DFT results

Compound	Symmetry	Case	Method	Remark	Result
Nb2Pd	I4/mcm, no. 140	-	r2SCAN	-	electronic density of states near the Fermi level (within about 0.4 eV) 0.967 states/eV per atom
YSiGe	P6/mmm, no. 191	superlattice, 3/3 stacking	PBEsol	doubtful	electronic density of states near the Fermi level (within about 0.4 eV) 0.538 states/eV per atom
SrCoPdGa	Pmm2, no. 25	superlattice, 1/1 stacking	r2SCAN	-	electronic density of states near the Fermi level (within about 0.4 eV) 0.558 states/eV per atom; spin polarization near the Fermi level -34.82 %; maximum site-projected spin moment 1.559 μ_B
Fe2Pd4CuAg	P4/mmm, no. 123	superlattice, 2/2 stacking	PBEsol	-	electronic density of states near the Fermi level (within about 0.4 eV) 0.715 states/eV per atom; spin polarization near the Fermi level -48.98 %; maximum site-projected spin moment 2.986 μ_B; magnetocrystalline anisotropy energy (positive for an easy axis) -0.009 meV per atom; volumetric magnetocrystalline anisotropy Kmc (positive for easy axis, negative for easy plane) -0.100 MJ/m³; μ_orb of the most magnetic element 0.067 μ_B
PdPtGe	P63mc, no. 186	-	PBEsol	-	electronic density of states near the Fermi level (within about 0.4 eV) 0.338 states/eV per atom
Sc8FeRuCo2	P21212	2 + 2 superlattice	HSE06	-	electronic density of states near the Fermi level (within about 0.4 eV) 0.681 states/eV per atom
TaTiW2	P4/mmm, no. 123	superlattice, 1/1 stacking	r2SCAN+SOC	-	electronic density of states near the Fermi level (within about 0.4 eV) 1.127 states/eV per atom
Fe2Co2PtNi	P6/mmm, no. 191	superlattice, 2/2 stacking	r2SCAN-L	-	electronic density of states near the Fermi level (within about 0.4 eV) 0.900 states/eV per atom; spin polarization near the Fermi level -33.47 %; maximum site-projected spin moment 2.472 μ_B
FeCo4	I4/m, no. 87	-	BLYP	-	electronic density of states near the Fermi level (within about 0.4 eV) 1.104 states/eV per atom; spin polarization near the Fermi level -48.56 %; maximum site-projected spin moment 2.493 μ_B
Pd4GeSi	P4/mmm	-	MS2	-	electronic density of states near the Fermi level (within about 0.4 eV) 0.363 states/eV per atom
Cr2FeAl	Immm, no. 71	-	rSCAN	-	electronic density of states near the Fermi level (within about 0.4 eV) 0.681 states/eV per atom
Nb2C	P-3m1	-	HSEsol	-	electronic density of states near the Fermi level (within about 0.4 eV) 0.267 states/eV per atom
Mn2Fe4SnSi	P4/mmm	1 + 1 superlattice	r2SCAN	-	electronic density of states near the Fermi level (within about 0.4 eV) 0.899 states/eV per atom; maximum site-projected spin moment 2.830 μ_B
Ti2Mo2GeSi	P4mm, no. 99	-	LDA	-	electronic density of states near the Fermi level (within about 0.4 eV) 0.900 states/eV per atom
Sb3Te2	R-3m, no. 166	-	SCAN+rVV10	-	electronic density of states near the Fermi level (within about 0.4 eV) 0.502 states/eV per atom
Zr2CuRh	Cmmm, no. 65	superlattice, 2/2 stacking	BEEF-vdW	doubtful	electronic density of states near the Fermi level (within about 0.4 eV) 0.956 states/eV per atom; spin polarization near the Fermi level -1.78 %; maximum site-projected spin moment 0.170 μ_B
LaAg2AlIn	I4mm, no. 107	superlattice, 1/1 stacking	WC	-	electronic density of states near the Fermi level (within about 0.4 eV) 0.634 states/eV per atom
Mg4Co2Zn3Cd3	R-3m, no. 166	superlattice, 1/1 stacking	optPBE-vdW	-	electronic density of states near the Fermi level (within about 0.4 eV) 0.527 states/eV per atom; spin polarization near the Fermi level -10.24 %; maximum site-projected spin moment 0.523 μ_B
CoNiCu2	Imm2, no. 44	-	LDA	-	electronic density of states near the Fermi level (within about 0.4 eV) 1.077 states/eV per atom; spin polarization near the Fermi level -56.11 %; maximum site-projected spin moment 1.408 μ_B
TiNbMoCu	Pmmm	2 + 2 superlattice	LDA	-	electronic density of states near the Fermi level (within about 0.4 eV) 0.883 states/eV per atom
YZrCoNiAl	Pmm2, no. 25	superlattice, 1/1 stacking	HSE06	-	electronic density of states near the Fermi level (within about 0.4 eV) 0.576 states/eV per atom
Zr3Ta3Ir2	R32, no. 155	-	PBEsol	-	electronic density of states near the Fermi level (within about 0.4 eV) 0.799 states/eV per atom
TiNi2Pt2	P2/m, no. 10	superlattice, 1/1 stacking	r2SCAN+rVV10	-	electronic density of states near the Fermi level (within about 0.4 eV) 1.006 states/eV per atom; spin polarization near the Fermi level -36.13 %; maximum site-projected spin moment 0.921 μ_B
InSn	P4/mmm, no. 123	superlattice, 1/1 stacking	r2SCAN-L	-	electronic density of states near the Fermi level (within about 0.4 eV) 0.518 states/eV per atom